Fe interstitial in a-HfO2, q = -1, average of the lowest-energy sites of the cells | r²SCAN (remark: this method missed its lab check; a learned potential made the glass; charge or spin leaves the guest in some cells) | distance from Fe to its nearest atom: 1.98 Å
extra Fe atom in organosilicate glass (SiCOH) whose bridges are one-quarter CH2, q = 0, average of the lowest-energy sites of the cells | r²SCAN (remark: this method missed its lab check; the glass is a bond-switching model) | distance from Fe to its nearest atom: 1.62 Å